| Compound | Method | Remark | Result |
|---|---|---|---|
| ZrAl3(101)/BeS(110) stack | r2SCAN+rVV10 with HSE06 band edges | this method failed a lab check: a barrier's change between two metals on one substrate | n-type Schottky barrier height 1.49 eV; p-type Schottky barrier height 2.59 eV |
| Rh(001) on MgO(001) (rock salt structure) | r2SCAN+rVV10 with HSE06 band edges | - | n-type Schottky barrier height 3.67 eV |
| TaN(11-20) [P-62m]/CaTe(100) stack | r2SCAN+rVV10 with HSE06 band edges | this method failed a lab check: a barrier's change between two metals on one substrate | n-type Schottky barrier height 1.87 eV; p-type Schottky barrier height 0.157 eV |
| Co2MnSi(110)/MgAl2O4(110) stack | r2SCAN+rVV10 with HSE06 band edges | this method failed a lab check: a barrier's change between two metals on one substrate | n-type Schottky barrier height 3.07 eV; p-type Schottky barrier height 4.20 eV |